First-principles data

| crystal | case | functional | remark | result |
|---|---|---|---|---|
| a-Si₃N₄ with 4.3 NH₂/nm² and 4.3 NH/nm² | MoO2Br2 adsorbed on a full inhibitor layer of acetic acid (bound by AcOH + NH2* → C2H3O2* + NH3; 4.3 per nm²), A = 1.16 nm² per cell | r²SCAN+rVV10 | not checked against measurements; one patch of a glass that a learned potential made; the slab has a lower form | molecular adsorption energy (negative if bound) -0.98 eV |
| clean W(110) | reaction Ru(chd)(CO)3 → Ru(chd)(CO)2* + CO* (Ru(chd)(CO)3 = tricarbonyl(1,3-cyclohexadiene)ruthenium), A = 1.13 nm² per cell | r²SCAN+rVV10 | - | QTAIM charge of the reacting Ru atom at the transition state 0.54 e; QTAIM charge of the reacting C atom at the transition state 0.09 e |
| hydroxylated (0001) surface of α-quartz SiO₂ with 9.7 geminal Si-OH groups per nm² | etch step (*O)Si(OH)3 + H2O(g) → *OH + Si(OH)4(g) (H2O breaking the last Si-O back bond; once the site has reacted with 1 H2O), simulation cell of 1.44 nm² | transition-state theory on HSE06-D3(BJ)//r²SCAN+rVV10 with a CCSD(T) cluster correction | r2SCAN+rVV10 missed its lab check on barriers; a higher saddle may lie on the way; the products lie above the transition state | decadic logarithm of the barrier-crossing frequency per vacant site in s⁻¹ from the gas at 1 Torr and 25 °C -15.3; decadic logarithm of the barrier-crossing frequency per vacant site in s⁻¹ from the gas at 1 Torr and 250 °C -8.2; decadic logarithm of the barrier-crossing frequency per vacant site in s⁻¹ from the gas at 1 Torr and 600 °C -4.3; log₁₀[k(25 °C)/s⁻¹] for reaction from the adsorbed complex -13.7; log₁₀[k(250 °C)/s⁻¹] for reaction from the adsorbed complex -2.6; log₁₀[k(600 °C)/s⁻¹] for reaction from the adsorbed complex 3.2 |
| amorphous InGaZnO₄ cooled from the melt at 3 K/ps | O atom (bonded to 2 In and 1 Ga; 4.00 Å from the defect) at interstitial H (charge -1; as a hydroxyl; nearest metals Ga at 2.4 Å, Ga at 2.4 Å, Zn at 2.5 Å, In at 3.1 Å and In at 3.2 Å) | HSE06 on r²SCAN geometries | such values missed their lab check; a learned potential made the glass; metals trap two of the electrons, and in HSE06 such forms are almost never as stable as charge +1; includes a lasting rearrangement of the glass | ¹⁷O quadrupolar coupling constant C_Q 4.15 MHz |